PBEsol gives V$_{Ga}^{0}$ in InGa [Pm-3m] (32-atom simulation cell, Ga-rich chemical potentials) (remark: doubtful) an E$_{form}$ of -0.13 eV.
MS2 gives B$_{Al}^{0}$ in AlBN$_2$ [Cm] (32-atom simulation cell, with respect to the elemental phases) (remark: doubtful: it includes the strain energy of another functional's geometry) an E$_{form}$ of 1.45 eV.
PET-MAD-S 1.6 (machine-learned potential) predicts that V$_{Si}^{0}$ (site 5 of 6) in Ge$_4$Si$_3$ [Cm] (42-atom simulation cell, Ge-rich chemical potentials) has an E$_{form}$ of 2.90 eV.
PET-OMAD-S (machine-learned potential) predicts that V$_{Ti}^{0}$ in ZrTiN$_2$ [R-3m] (28-atom simulation cell, with respect to the elemental phases) has an E$_{form}$ of 3.70 eV.
r2SCAN predicts that V$_{Ti}^{0}$ in TiSi (titanium monosilicide) [Cmmm] (32-atom simulation cell, Si-rich chemical potentials) has an E$_{form}$ of 0.50 eV.
PET-OMat-S (machine-learned potential) predicts that V$_{In}^{0}$ (next to 3 As and 1 P) in In$_3$P$_2$As [P3m1] (24-atom simulation cell, with respect to the elemental phases) has an E$_{form}$ of 3.29 eV.
PBEsol predicts that V$_{Sc}^{0}$ (site 2 of 2) in YSc$_2$AlN$_4$ [R3m] (32-atom simulation cell, with respect to the elemental phases) has an E$_{form}$ of 9.66 eV.
r²SCAN+rVV10 predicts that a S_i⁰ center in Zn4SSeTe2 [#111] (vs. pure elements, 32 atoms/cell) (remark: doubtful: it includes the strain energy of another functional's geometry) has an E$_{form}$ of 0.76 eV.
MACE-MPA-0 (machine-learned potential) gives Ge$_{Sn}^{0}$ in Si$_2$GeSn [R3m] (52-atom simulation cell, with respect to the elemental phases) an E$_{form}$ of -0.22 eV.
PBE predicts that V$_{Mo}^{0}$ in ZrMoSi [Fmmm] (24-atom simulation cell, with respect to the elemental phases) has an E$_{form}$ of 3.04 eV.
SevenNet-0 (machine-learned potential) gives a neutral Zr interstitial in HfZr3O8 [Amm2] (24-atom cell, from the pure elements) an E$_{form}$ of 4.12 eV.
r²SCAN+rVV10 predicts that V$_{Al}^{0}$ (next to 4 As) in Ga$_2$AlNAs$_2$ [Pm] (24-atom simulation cell, with respect to the elemental phases) (remark: doubtful: it includes the strain energy of another functional's geometry) has an E$_{form}$ of 2.90 eV.